First-principles data

| Crystal | Symmetry | Method | Magnetic moment per atom [μB per atom] |
|---|---|---|---|
| Ba2YCu2CoO7 | Pmmm | r2SCAN+U | 0.00 |
| AcScIrO6 | P312 | r2SCAN | 0.00 |